Simulation summary

compound & symmetry & case & theory & remark & result \\
\hline
the gas-phase ion-pair formation e⁻ + HfF2Cl → HfF2⁺ + Cl⁻ + e⁻ & - & - & B2GP-PLYP-D3(BJ)//ωB97X-D3(BJ) & not checked against measurements & 0 K thermochemical limit for the reaction 9.27 eV \\
the gas-phase dissociative ionization e⁻ + CrO2F → CrO2 + F⁺ + 2 e⁻ & - & - & PBE0-D3(BJ)//ωB97X-D3(BJ) & not checked against measurements; the double hybrid and the other functionals disagree & 0 K thermochemical limit for the reaction 22.17 eV \\
aqueous-phase oxidation of SiHF$_2$-SiH$_3$ (a model cluster for silicon) by HO$_2$⁻ at the Si-Si bond & - & 3 further explicit waters, etchant at 1 mol/L, a second alternative to the lowest path found, multistep oxidation & ωB97M-V/SMD//B3LYP-D4 & this method missed its lab check; rough, as a constrained structure stands in for a saddle & Gibbs free energy barrier at 25 °C (largest rise from the reactants or any preceding minimum) 79.6 kJ mol⁻¹ \\
pair of neutral N and Fe atoms in vacuum & - & Fe → N (at rest), vs. E$_{lab}$, classical scattering on the repulsive part of V(r), lowest state found & scalar-relativistic r2SCAN & not checked against measurements & nuclear stopping cross section at 499 eV 290 eV Å²; nuclear stopping cross section at 1496 eV 528 eV Å²; nuclear stopping cross section at 4987 eV 868 eV Å²; nuclear stopping cross section at 14961 eV 1090 eV Å² \\
a-InGaZnO$_4$ model prepared by cooling at 3 K/ps & - & O atom (bonded to 2 In and 1 Ga at 1.82 to 2.20 Å), defect-free, melt-quenched sample 7 & LAK on r2SCAN geometries & such values missed their lab check; a learned potential made the glass & electric quadrupole coupling constant C_Q of the O-17 nucleus 4.99 MHz \\
gas-phase dissociative electron attachment e⁻ + Ti(SiH3)(OMe)3 → Ti(OMe)3⁻ + SiH3 & - & - & ωB97M-V//ωB97X-D3(BJ) & not checked against measurements & 0 K thermochemical limit for the reaction 1.91 eV \\
monoclinic zirconium(IV) oxide & P2$_1$/c, monoclinic & substitutional S impurity at the O site, substitutional on Wyckoff letter e (multiplicity 4), CN(Zr) = 3, CN(O) = 1, overall mean neighbour distance 2.21 Å & r2SCAN with HSE06 band edges & - & ZPL energy for electron capture by the +2 charge state 2.76 eV; reorganisation energy λ for electron capture by a centre of charge +2 1.98 eV; mean phonon energy ħω for electron capture at q = +2 42 meV; lower bound on the Huang–Rhys factor S for electron capture in charge state +2 46.9; classical NMP barrier (e⁻ capture, initial charge state +2) 0.08 eV \\
monoclinic hafnium(IV) oxide & P2$_1$/c, monoclinic & vacant Hf site, charge -1, spin 1/2, about C1 symmetry, nucleus: Hf with 7 O at 2.05 to 2.24 Å, 5.77 Å from the atom with the most spin & HSE06 & the state is in doubt; the isotropic part lacks core polarization & isotropic component of the ¹⁷⁷Hf hyperfine tensor 1.07 MHz; ¹⁷⁷Hf anisotropic hyperfine parameter b (A∥ = a + 2b) 0.09 MHz \\